Simulation summary

DFT-LDA gives Nb4TaC2N3 (Pm) (remark: doubtful: it includes the strain energy of another functional's geometry) a mixing energy relative to Nb4TaN5 and Nb4TaC5 in the Amm2 structure of -37.20 meV per atom.